First-principles data

Crystal, Symmetry, Case, Theory, Unit-cell parameter c [Å], Volumetric mass density [g/cm³], Mean NN distance [Å], Shortest center-to-vertex distance in the Ga coordination polyhedron [Å], Maximum first-shell bond length around gallium [Å], (10-10) out-of-plane strain [%]
InGaAsSb, R3m, +1% isotropic strain within the (10-10) plane, DFT-PBEsol, 21.55, 5.479, 2.613, 2.574, 2.662, -0.867